First-principles data

- Nb (Im-3m), substitutional vanadium atom: PBEsol (remark: it's magnetic in only some functionals) on-site magnetic moment of the V point defect, component along the net moment of the supercell 0.00 Bohr magnetons